Simulation summary

Formula	Case	Method	Remark	Most stable defect charge state with the Fermi energy at the amorphous HfO2 valence-band edge [e]	Equilibrium charge state at E_F = E_C in a-HfO2 [e]
V_O near the a-HfO2/a-Al2O3 interface	in the amorphous Al2O3, 5.0 Å away from interface 1	HISS	one site in one model; shallow levels aren't counted; includes a wider rearrangement of the stack; a lower state of another sort isn't counted; a lower structure may be missing	2	0.00